Simulation summary

1. TiZrLu₂O₇ (Imma): MACE-MPA-0 (machine-learned potential) bulk modulus 180 GPa
2. Ta5Nb2C7 (R-3m): PBEsol bulk modulus 337 GPa
3. Pt₂NbZr₅ (P4̄m2): PET-OMAD-S (machine-learned potential) bulk modulus 140 GPa
4. SnAg₄ (I4/m): PBEsol bulk modulus 105 GPa
5. PdFe₃Mn₂ (C2/m): MACE-MPA-0 (machine-learned potential) bulk modulus 105 GPa
6. Ga₃InAs₂Sb₂ (Cmm2): GAM bulk modulus 41 GPa
7. Mo4ReS8Se2 (Cm): rVV10 bulk modulus 45 GPa
8. Ca₄Sr₈Ba (I4/m): PBEsol bulk modulus 14 GPa
9. Al₂NiCo₅Nb₄ (Amm2): MACE-MPA-0 (machine-learned potential) bulk modulus 196 GPa
10. SrCa2PSb (P4mm): HSE06 bulk modulus 29 GPa
11. AgYSe₂ (P2/m): r2SCAN bulk modulus 50 GPa
12. BaCuGa2 (Cmcm): PBEsol bulk modulus 53 GPa
13. B₄AlSbP₂As₂ (Imm2): PET-MAD-S 1.6 (machine-learned potential) bulk modulus 122 GPa
14. Zn₂HgTe₃ (I4̄m2): PET-MAD-S 1.6 (machine-learned potential) bulk modulus 45 GPa
15. Al₂Ag₂La (I4/mmm): PBEsol bulk modulus 84 GPa
16. VCu₃STe₃ (R3m): r2SCAN bulk modulus 38 GPa